DFT results

Ba2Ag3Te4 in Cmce by r2SCAN+rVV10 -> volume 29.1 Å³/atom
IrS2 in C2/m, 193Ir Mössbauer spectrum by DFT (r2SCAN) -> mean isomer shift against Ir metal -0.37 mm/s
Sc4ZrP5 in Immm by DFT (r2SCAN) -> interband ε2 (3 eV) 12, interband ε2 (5 eV) 9.8
SrCa2Cu2 in Cmc21 by r2SCAN+rVV10 -> field gradient Vzz (Sr) -3.21 ×10²¹ V/m², field gradient's asymmetry (Sr) 0.62, quadrupole coupling size (Sr) 23.7 MHz, highest NQR line (Sr) 3.82 MHz
tetradymite-type Hf2PTe2 in R-3m by r2SCAN+rVV10 -> field gradient Vzz (Te) -3.51 ×10²¹ V/m², field gradient's asymmetry (Te) 0.00
ScRh3Zn2 in P-3m1 by DFT (r2SCAN) -> states at the Fermi level 0.41 per eV per atom
Zr2Ti in Cmcm by DFT (r2SCAN) -> states at the Fermi level per eV per atom of its element (Zr 4d) 0.54, states at the Fermi level per eV per atom of its element (Ti 3d) 0.76
Li3Mg2PuO6 in C2/m by DFT (r2SCAN) -> sizes of spin moments (with spin-orbit coupling, Pu) 2.51 μB
HoNiAl4 in Cmcm by DFT (r2SCAN) -> states at the Fermi level 0.32 per eV per atom
Mo3Ru in Pm-3n by DFT (r2SCAN) -> mean Bader charge (Mo) 0.34 e, mean Bader charge (Ru) -1.01 e
VP2O4Cl7 in P-1 by hybrid DFT (HSE06) -> calculated least direct gap 3.18 eV, calculated band gap with spin-orbit coupling 3.16 eV
Fe6OF11 in P1 by r2SCAN+U -> magnetic moment 0.06 μB/atom